r2SCAN+rVV10 gives Ba1 Ga2 I6 (P4₂/m) a ρ_calc of 4.15 g/cc, an energy relative to competing phases of -14 meV/atom and an atomization energy per atom of 2.94 eV/atom.
r²SCAN gives Mg1 Pt5 Si1 (P4/mmm) a ρ_calc of 15.86 g/cc, an energy relative to competing phases of 11 meV/atom, an atomization energy per atom of 5.66 eV/atom and a D(E_F) of 0.60 per eV per atom.
r²SCAN gives Mo12CrSi23 (P1) a ρ_calc of 6.37 g/cc, an energy relative to competing phases of 55 meV/atom, an atomization energy per atom of 5.36 eV/atom and a D(E_F) of 0.26 per eV per atom.
r²SCAN gives CuPt-ordered GaAs₀.₅P₀.₅ a ρ_calc of 4.74 g/cc, an energy relative to competing phases of 10 meV/atom and an atomization energy per atom of 3.46 eV/atom.